First-principles data

formula & symmetry & case & method & atomic volume [Å³/atom] \\
\hline
ZnSnPAs & I212121 & +0.75% uniaxial strain along [001] & SevenNet-l3i5 (machine-learned potential) & 24.8 \\
ordered Ge$_{0.75}$Si$_{0.25}$ & #164 & - & DFT-r2SCAN & 22.1 \\
MgPbSSe & #25 & - & DFT-PBE & 31.1 \\
ordered Hf$_{0.5}$Zr$_{0.5}$N & #164 & P$\bar{3}$m1 ordering, 25% unlike pairs & PET-MAD-S 1.6 (machine-learned potential) & 11.8 \\